Calculations on Ca₃SbN (P6₃/mmc) with r²SCAN yield an energy offset between the first and second valence bands of 0.39 eV.
With r²SCAN, we obtain for SrBiO(AsO₄) (P1̄) an energy offset between the first and second valence bands of 0.42 eV.
With r²SCAN, we obtain for RaSnTeO₆ (P312) an energy offset between the first and second valence bands of 0.00 eV.
Calculations on ZnSc2GeO6 (R3) with r²SCAN yield an energy offset between the first and second valence bands of 0.00 eV.
With r2SCAN+rVV10, we obtain for Ba₂Sn₃Sb₆ (Pnma) an energy offset between the first and second valence bands of 0.00 eV.
Calculations on Cs₃Mg₂Cl₇ (I4/mmm) with r2SCAN+rVV10 yield an energy offset between the first and second valence bands of 0.00 eV.
With r²SCAN, we obtain for ordered NaSe₀.₅S₀.₅ (P6̄m2) an energy offset between the first and second valence bands of 0.00 eV.
Calculations on Ba2GeP2 (P21/c) with r2SCAN+rVV10 yield an energy offset between the first and second valence bands of 0.00 eV.
Calculations on wurtzite cadmium telluride with r2SCAN+rVV10 yield an energy offset between the first and second valence bands of 0.00 eV.
With r²SCAN, we obtain for PdIrVO6 (P-31c) an energy offset between the first and second valence bands of 0.00 eV.
Calculations on Fr4TlCl5 (I4) with r2SCAN+rVV10 yield an energy offset between the first and second valence bands of 0.68 eV.
Calculations on CaHf(BO₃)₂ (R3̄) with r²SCAN yield an energy offset between the first and second valence bands of 0.31 eV.